Calculated properties

When a Sb atom occupying a Si lattice site (Sb$_{\mathrm{Si}}$) (site 2 of 2) in silicon dioxide (SiO$_2$) (Cc, no. 9) (substituted fraction x = 1/12) is calculated with r2SCAN+D3(BJ), the net spin moment of the cell is 1 μB and the largest spin moment on one atom is 0.203 μB.

We ran r2SCAN meta-GGA on Ti substituting for Sc (site 3 of 3) in Sc3InN4 (Cmmm) (1 in 12) and found that its computed widest gap near the Fermi level is 0.940 eV and its computed gap between filled and empty levels is 0.000 eV.